Computed values

clean (111) surface of palladium, surface Pd atom (bonded to H and 9 Pd; level with the adsorbate-free surface's top heavy atom; one of 3 alike) beside the adsorbed product of the step SiH4 → SiH3* + H*, coverage 0.95 per nm² by RPBE ΔSCF on r2SCAN+rVV10 geometries (remark: its lab check passed, but had no case like this; the product may have lower forms) -> Pd 3d5/2 core-level binding energy relative to EF (calibrated against one experimental peak) 335.00 eV, Pd 3d5/2 BE shift from the substrate signal -0.09 eV